| Crystal | Symmetry | Theory | Result |
|---|---|---|---|
| Y4CoCu3 | Pmm2 | DFT-r2SCAN | second-order elastic constant C11 86.1 GPa; second-order elastic constant C12 55.2 GPa; second-order elastic constant C13 55.3 GPa; second-order elastic constant C22 104 GPa; second-order elastic constant C23 61.3 GPa; second-order elastic constant C33 89.3 GPa |
| KGaPu2Cl8 | P2/m, monoclinic | r2SCAN+rVV10 | μ_0M_s 0.36 T |
| Ni6Au2NS | R-3m | DFT-r2SCAN | principal component of the electric field gradient at the nickel site 6.03 ×10²¹ V/m²; asymmetry parameter η of the Ni EFG tensor 0.34; Ni quadrupolar coupling constant C_Q (absolute value) 23.6 MHz; highest ν_NQR(Ni) 12.0 MHz; principal component of the electric field gradient at the nitrogen site 1.50 ×10²¹ V/m²; asymmetry parameter η of the N EFG tensor 0.00 |
| AgHgAsS3 | Cc, monoclinic | DFT-r2SCAN | B_0 36 GPa |
| BaSrCaAu2 | C2/m | DFT-r2SCAN | density of states at the Fermi level 0.50 per eV per atom |
| NbV8Al2 | C2/m, monoclinic | DFT-r2SCAN | mean Bader charge on niobium atoms -0.25 e; mean Bader charge on vanadium atoms 0.10 e; mean Bader charge on aluminum atoms -0.28 e |
| CsRbAgF4 | Cmcm | DFT-r2SCAN | atomic volume 20.0 Å^3/atom |
| ScTaFe2 | Fm-3m, cubic | DFT-r2SCAN | Bader volume averaged over Sc sites 9.6 Å3; Bader volume averaged over Ta sites 16.3 Å3; Bader volume averaged over Fe sites 15.9 Å3 |
| CaLa3Co | C2/m | DFT-r2SCAN | density of states at the Fermi level 1.04 per eV per atom |
| Hf3RuGa3 | Cmcm, orthorhombic | DFT-r2SCAN | reflectance at 450 nm 44 %; reflectance at 550 nm 50 %; reflectance at 633 nm 55 %; reflectance at 650 nm 55 % |
| Nb2CoAl3 | P63/mmc, hexagonal | DFT-r2SCAN | ε_2^inter(3 eV) 18; ε_2^inter(5 eV) 8.3 |
| MgCr6Ge6 | Amm2, orthorhombic | DFT-r2SCAN | largest magnetic moment from the spin density integrated over an atomic sphere 2.79 μ_B |